OH-terminated amorphous HfO2 (6.7 nm⁻² initially) after OH-to-Cl exchange of 6.7 nm⁻², reaction OH(surface) + HCl(g) → Cl(surface) + H2O(g), 1.20 nm² surface cell | r2SCAN+rVV10 (remark: not checked against measurements; a rebuilt layer, which a real surface needn't reach; one patch of a glass that a learned potential made) | mean energy change of the reaction on going from zero to this coverage -0.08 eV | ΔE_r averaged over the coverage interval starting at 5.0 nm⁻² and ending at this coverage 0.42 eV
initially clean Cu(110) after adsorption of 11.2 Br atoms per nm², reaction 1/2 Br2(g) → Br(surface), 0.72 nm² surface cell | r2SCAN+rVV10 (remark: this method missed its lab check; a rebuilt layer, which a real surface needn't reach) | mean energy change of the reaction on going from zero to this coverage -1.76 eV | ΔE_r averaged over the coverage interval starting at 8.4 nm⁻² and ending at this coverage -0.68 eV
initially clean Al(100) after adsorption of 25.1 F atoms per nm², reaction HF(g) → F(surface) + 1/2 H2(g), 1.27 nm² surface cell | RPBE//r2SCAN+rVV10 (remark: r2SCAN+rVV10 missed its lab check; a rebuilt layer, which a real surface needn't reach) | mean energy change of the reaction on going from zero to this coverage -1.67 eV